Simulation summary

TiN (100), bare, reaction RuO4 → RuO3* + O* at a full inhibitor layer of pyridine (bound by pyridine → C5H4N* + ½ H2; 4.5 per nm²), less one molecule per cell,, A = 1.78 nm² per cell | optB88-vdW//r2SCAN+rVV10 (remark: not checked against measurements; its electronic state is in doubt) | ETS − E(separated reactants): -4.67 eV | energy barrier with respect to the adsorbed state: 0.36 eV | change in transition-state energy due to the inhibitor (inhibited − uninhibited, most favorable site on each): 1.39 eV | energy change of reaction from isolated reactants to adsorbed products: -4.94 eV
gas-phase adduct of IrCl(CO)2 with H2O preceding oxidative addition to form IrH(OH)Cl(CO)2, S = 0 | PW6B95-D3(BJ)//ωB97X-D3(BJ) (remark: not checked against measurements) | relative enthalpy at 298 K (vs. separated reactants): -101.5 kJ mol⁻¹
HfO2 with an amorphous structure, reaction Hf-O + H2 → Hf-H + H-O of one molecule with one Hf-O bond, at one 2 Å bond picked as typical, with the attacked Hf bonded to 5 O, and the leaving O to 4 Hf at angles of 102°, 108° and 123° to the bond, at the transition state | r2SCAN+rVV10 (remark: a learned potential made the glass; other bonds change too; the attacked bond doesn't fully break; a higher saddle may lie on the way) | r(Hf_attacked–O_leaving): 2.11 Å | distance between the attacked Hf and the attacking H of the molecule: 1.98 Å | attacking hydrogen–transferred hydrogen separation: 2.01 Å | O(leaving)–H(transferred) distance: 0.98 Å
reaction TiCl3(NH3)(g) + e⁻ → TiCl2(NH3)⁺(g) + Cl⁻(g) + e⁻ | r2SCAN-D4//ωB97X-D3(BJ) (remark: not checked against measurements) | thermochemical threshold Eth(0 K): 7.68 eV
hydroxylated monoclinic ZrO2(-111), with 4.5 bridging OH per nm², surface O atom (bonded to Zr, and to Zr of the adsorbate; accepting an H bond from O; 0.4 Å above the adsorbate-free surface's top heavy atom) beside the adsorbed product of the step O-H* + Zr(NMe2)4 → O-Zr(NMe2)3* + HNMe2, coverage 0.75 per nm² | PBEsol ΔSCF on r2SCAN+rVV10 geometries (remark: its lab check passed, but had no case like this; the product may have lower forms) | binding energy Eb of the oxygen 1s level with respect to the vacuum level of the surface without adsorbates (calibrated to one measured line): 534.58 eV | ΔBE(O 1s) vs. the substrate peak: -0.25 eV
4H-CSi, pair made of a carbon-site vacancy and a phosphorus atom occupying a silicon lattice site, 4H polytype, charge +2, spin 1/2, on the quasi-cubic site of C and the quasi-cubic site of Si, about C3v symmetry, nucleus: Si with 4 C at 1.88 to 1.89 Å, 4.43 Å from the atom with the most spin, mean of 3 alike | DFT-HSE06 | net spin within the atom's Voronoi cell: 0.002 electrons | s-orbital spin population in the atom's PAW sphere: 0.001 electrons
(11-20) slab in vacuum with 10 cation layers cleaved from bulk wurtzite GaN (space group P6_3mc), adsorbate density 3 H2O/29 Å² on each face | r2SCAN+rVV10 (remark: not checked against measurements; some molecules are loosely bound and turn easily; sensitive to the arrangement of H) | cation interlayer distance d_1,2, counted from the higher-vacuum-level face: 1.638 Å | cation interlayer distance d_2,3, counted from the higher-vacuum-level face: 1.568 Å | cation interlayer distance d_3,4, counted from the higher-vacuum-level face: 1.603 Å | cation interlayer distance d_4,5, counted from the higher-vacuum-level face: 1.584 Å | cation interlayer distance d_5,6, counted from the higher-vacuum-level face: 1.597 Å | cation interlayer distance d_6,7, counted from the higher-vacuum-level face: 1.584 Å
Σ7 (321)[-111] symmetric tilt grain boundary in CsCl-type IrAl | PBEsol with spin–orbit coupling + Landauer transport (remark: the same calculation in r2SCAN missed its lab check on pure metals' clean boundaries; may not be converged) | AR: 7.39 fΩ m² | 1 − T̄ (T̄ = mean electron transmission probability): 69.9 % | Landauer conductance per unit area: 0.09452 ×10¹⁵ S/m²
aqueous Ti(OH)3-NH2, before any attack on the bond shown by the dash, its lowest tautomer has a proton moved | ωB97M-V/SMD//B3LYP-D4 | WBI of the Ti–N bond to the leaving group: 0.42 | IAO charge on the central Ti atom: 1.43 e | IAO partial charge of the leaving nitrogen atom: -0.80 e | HOMO energy: -11.092 eV | LUMO energy (may be a diffuse state): 0.663 eV
rutile O2Ti (space group P4_2/mnm, no. 136), oxygen-site vacancy, charge 0, spin 1, about C1 symmetry, nucleus: O with 3 Ti at 1.88 to 1.98 Å, 5.8 Å from the atom with the most spin | DD-PBE0 on HSE06 geometries | isotropic ¹⁷O HFCC: 3.06 MHz | electron–nuclear dipolar coupling constant T for ¹⁷O (A∥ = A_iso + 2T): -1.53 MHz | net spin within the atom's Voronoi cell: 0.016 electrons
CCH2CH2CCCH2CHC adsorbed on the Ir(211) surface | rev-vdW-DF2 | net Bader charge of the adsorbate: -0.77 e | work function shift on adsorption at 1 adsorbate per 1.09 nm²: -1.11 eV | wavenumber of the stiffest harmonic adsorbate mode: 3039 cm^-1
Ti on Au(100) in pseudomorphic registry | DFT-PBEsol (remark: the same calculation in r2SCAN+rVV10 missed its lab check on wetting) | formation energy per atom of monolayer 1 relative to the unstrained bulk metal (negative = wetting): 0.19 eV | layer 2 addition energy per atom, relative to the equilibrium bulk metal: -0.56 eV | layer 3 addition energy per atom, relative to the equilibrium bulk metal: 0.12 eV | γ(1 ML/substrate) − γ(bare substrate), with μ_metal = E_bulk: 0.37 J/m^2 | average energy per atom to desorb the whole first monolayer as free atoms: 5.63 eV | burial energy per atom of the first monolayer, below the substrate's top layer: -1.32 eV
Ge (space group Fd-3m, no. 227), screw-oriented perfect dislocation, Burgers vector 1/2⟨110⟩, line along ⟨110⟩, core structure: glide set, reconstructed with a double period, dipole array with cores 20 Å apart | dielectric-dependent r2SCAN hybrid on r2SCAN geometries (remark: the same calculation in HSE06 missed its lab check; an electronic state is unsure) | highest occupied electronic state referenced to the bulk valence band edge (bulk Eg = 0.59 eV): 0.16 eV | LUMO energy above the bulk valence-band edge, with a bulk bandgap of 0.59 eV: 0.26 eV
gaseous ReCl5 | PBE0-D3(BJ) | shortest Re-Cl bond in the coordination sphere of the central atom: 2.199 Å | longest Re–Cl coordination distance at the Re center: 2.298 Å | intrinsic atomic orbital charge on the central Re: 1.23 e | atoms-in-molecules (AIM) charge of the central Re atom: 1.98 e
HBr-covered AlN(10-10) (4.3 HBr/nm², initially bare), surface area of 0.93 nm² per cell | HSE06//r2SCAN+rVV10 | valence band maximum of the slab's upper half relative to vacuum: -7.84 eV | vacuum-referenced CBM projected on the upper half of the slab: -2.92 eV
gas-phase dissociative electron attachment e⁻ + Se(OH)(OEt) → Se(OEt) + OH⁻ | CCSD(T)//ωB97X-D3(BJ) (remark: not checked against measurements) | thermochemical threshold Eth(0 K): 1.13 eV